Simulation summary

bare Ta(110), surface Ta atom (bonded to 2 H and 10 Ta; level with the adsorbate-free surface's top heavy atom; one of 3 alike) beside reacted trisilylamine (split into H3NSi3 (on Ta) and 6 × H (on Ta)), coverage 0.81 per nm² by PBEsol ΔSCF on r2SCAN+rVV10 geometries (remark: its lab check passed, but had no case like this; other products may be lower) => BE(Ta 4f7/2) relative to the Fermi edge with single-line experimental calibration 21.97 eV, Ta 4f7/2 binding energy shift relative to the substrate peak 0.41 eV
clean cubic TaN(100) in a distorted geometry, surface Ta atom (bonded to 5 N, and to Si of the adsorbate; 0.5 Å below the adsorbate-free surface's top heavy atom) beside intact adsorbed SiHCl3, coverage 0.65 per nm² by PBEsol ΔSCF on r2SCAN+rVV10 geometries (remark: its lab check passed, but had no case like this; the thin slab distorts; the surface is metastable, as it has a lower form; partly dissociated, with a bond stretched by over 18%; the slab is probably too thin, so it may be 0.4 eV off; its calibration, in a metal, may not carry over; at best metastable, as a reacted form is lower) => BE(Ta 4f7/2) relative to the Fermi edge with single-line experimental calibration 23.55 eV